Calculations on Mg3RhPt2 in P-3m1 with r2SCAN meta-GGA yield an interband contribution to ε2 at 3 eV of 9.2 and an interband contribution to ε2 at 5 eV of 5.4.
Calculations on HfTiRu in Imma with r2SCAN meta-GGA yield an interband contribution to ε2 at 0.5 eV of 60, an interband contribution to ε2 at 0.75 eV of 62, an interband contribution to ε2 at 1 eV of 53, an interband contribution to ε2 at 1.25 eV of 43, an interband contribution to ε2 at 1.5 eV of 34 and an interband contribution to ε2 at 2 eV of 27.
With r2SCAN meta-GGA, we obtain for Ca2Ir3Ge in R-3m an interband contribution to ε2 at 3 eV of 8.4 and an interband contribution to ε2 at 5 eV of 5.8.
Calculations on Pd4Ag3Ga in I4/mmm with r2SCAN meta-GGA yield an interband contribution to ε2 at 0.5 eV of 80, an interband contribution to ε2 at 0.75 eV of 33, an interband contribution to ε2 at 1 eV of 25, an interband contribution to ε2 at 1.25 eV of 25, an interband contribution to ε2 at 1.5 eV of 22 and an interband contribution to ε2 at 2 eV of 16.
With r2SCAN meta-GGA, we obtain for Ni9InGe2 in P4/mmm an interband contribution to ε2 at 0.5 eV of 45, an interband contribution to ε2 at 0.75 eV of 74, an interband contribution to ε2 at 1 eV of 78, an interband contribution to ε2 at 1.25 eV of 67, an interband contribution to ε2 at 1.5 eV of 47 and an interband contribution to ε2 at 2 eV of 23.
Calculations on SrSc2Pt2 in I4/mmm with r2SCAN meta-GGA yield an interband contribution to ε2 at 0.5 eV of 49, an interband contribution to ε2 at 0.75 eV of 33, an interband contribution to ε2 at 1 eV of 21, an interband contribution to ε2 at 1.25 eV of 16, an interband contribution to ε2 at 1.5 eV of 17 and an interband contribution to ε2 at 2 eV of 15.
Calculations on Y4GeSe3 in I4/mmm with r2SCAN meta-GGA yield an interband contribution to ε2 at 3 eV of 6.7 and an interband contribution to ε2 at 5 eV of 7.0.
Calculations on BaIn4 in C2/m with r2SCAN meta-GGA yield an interband contribution to ε2 at 3 eV of 15 and an interband contribution to ε2 at 5 eV of 3.1.
With r2SCAN meta-GGA, we obtain for Au5Si in Cm an interband contribution to ε2 at 3 eV of 10 and an interband contribution to ε2 at 5 eV of 5.7.
With r2SCAN meta-GGA, we obtain for ScHf2Pd2 in P4/mbm an interband contribution to ε2 at 3 eV of 7.7 and an interband contribution to ε2 at 5 eV of 9.7.
With r2SCAN meta-GGA, we obtain for CaLaMg in I4mm an interband contribution to ε2 at 3 eV of 7.6 and an interband contribution to ε2 at 5 eV of 2.4.
Calculations on SrMg4Pt in Pmma with r2SCAN meta-GGA yield an interband contribution to ε2 at 0.5 eV of 88, an interband contribution to ε2 at 0.75 eV of 52, an interband contribution to ε2 at 1 eV of 35, an interband contribution to ε2 at 1.25 eV of 24, an interband contribution to ε2 at 1.5 eV of 17 and an interband contribution to ε2 at 2 eV of 12.